When a neutral V_Zn center in RbLiZnSe2 (space group I-4m2) (25-atom supercell) is calculated with DFT (PBEsol) (remark: doubtful: the moment doesn't fit the electron count, so bands are partly filled on this k-mesh), the calculated max. energy gap near EF is 2.275 eV and the calculated E_LUMO − E_HOMO is 0.000 eV.